Computed values

## DyMoO4 (I41/amd)
PBEsol results
density ρ: 6.199 g/cc
average nearest-neighbor distance: 1.887 angstrom
lattice constant a: 7.290 angstrom
lattice parameter c: 6.501 angstrom
mean distance d_avg of the 8 nearest atoms from the Dy site: 2.410 angstrom

## tetragonal Al₂Cu (I4₁/amd, tetragonal)
MACE-MPA-0 (machine-learned potential) results
ΔE_f: -0.11 eV per atom
lab value: Al2Cu (θ, I4/mcm): formation enthalpy = -40.2 kJ/mol, or -0.139 eV/atom